Calculated properties

According to HSE06, RhCuAl2 [Fm-3m] has a density of states within about 0.4 eV of the Fermi level of 0.306 states/eV per atom. At the PBEsol level, Au substituting for Al (next to 6 Al and 6 Co) in Co2Al5 [P63/mmc] (1 in 20) (remark: doubtful: the average over energy may be far from the value at the Fermi level itself, and can even change the other way) shows a density of states within about 0.4 eV of the Fermi level of 0.365 states/eV per atom. At the r²SCAN+D3(BJ)-ATM level, Cd2Si2P3As [C2] shows a calculated widest gap near the Fermi level of 1.504 eV and a calculated gap between filled and empty levels of 1.504 eV. At the PBEsol level, Ag2In2S3O [Pm] shows a bulk modulus of 51 GPa. According to WC, a neutral Zn interstitial in BaZnGa [P-6m2] (24-atom cell) has a density of states within about 0.4 eV of the Fermi level of 0.703 states/eV per atom. According to PBE0, Se_{O} (next to 2 Al and 2 Mg) in MgAl2O4 [Cmcm] (1-in-40 replacement) has a calculated widest gap near the Fermi level of 5.662 eV and a calculated gap between filled and empty levels of 5.662 eV. At the r²SCAN+rVV10 level, the (10-10) surface of Mg2NiSi [P63/mmc] (10.6 Å film) shows a density of states within about 0.4 eV of the Fermi level of 0.333 states/eV per atom. At the r²SCAN+SOC level, the (11-20) face of SrCuP [P-6m2] (10.1 Å thick film) (remark: doubtful: it includes the strain energy of another functional's geometry) shows a surface energy of 0.99 J/m2.